O₂₁Tl₂V₈ (No. 12) by DFT (r2SCAN) => field gradient Vzz (Tl) 5.57 ×10²¹ V/m², field gradient's asymmetry (Tl) 0.80